Compound & Space group & System & Theory & Lowest optical phonon at the zone centre (negative if imaginary) [cm⁻¹] \\
\hline
Fe6PtNi2 & #164 & - & PET-OMat-S (machine-learned potential) & -48.29 \\
CoRuP2 & #11 & - & MACE-MPA-0 (machine-learned potential) & 76.47 \\
C10H8Br2Cl2N2Pd & P-1 & at 0.5 GPa & rVV10 & 44.96 \\
Ti6Ge2Pt & P-62m & - & PET-MAD-S 1.6 (machine-learned potential) & 105.5 \\
CaWSe4 & P2/c & - & PET-MAD-S 1.6 (machine-learned potential) & 47.89 \\
Ta2Mn3Au & #194 & - & GGA-PBEsol & 56.04 \\
CoPtNi2Si5 & #44 & - & PET-OMat-S (machine-learned potential) & 28.33 \\
Ti5C4O & #166 & - & GGA-PBEsol & 114.2 \\
Hf2MoIn & #123 & - & MACE-MPA-0 (machine-learned potential) & 72.53 \\
Cs3NaPd2H4 & #38 & - & GGA-PBEsol & -107.6 \\
Au4Pb & #139 & - & PET-OMat-S (machine-learned potential) & 12.34 \\
WMo7 & #225 & - & MACE-MPA-0 (machine-learned potential) & 19.12 \\
SrMgCr2O8 & I-4m2 & - & PET-OMAD-S (machine-learned potential) & -109.2 \\
Mn2Zr2CGe2 & #139 & - & GGA-PBEsol & 113.8 \\
SrHfGe2O6 & #216 & - & MACE-MPA-0 (machine-learned potential) & -195.9 \\
Ba4BiO6 & #167 & - & HSE & -522.5 \\